Formula, Symmetry, Method, Computed band gap [eV]
Ge3SeTe2, Cm, HSE06 hybrid DFT, 0.7